MnFe4Pt3 [Pmm2, orthorhombic] by HSE06 (remark: not the ground state; doubtful: the cell isn't fully relaxed) -> computed band gap E_g 0.0 eV
NbCr6Mo [P4/mmm], +3.38% shear strain between [100] and [001] by vdW-DF3-opt1 -> density of states within about 0.2 eV of the Fermi energy 0.566 states/eV per atom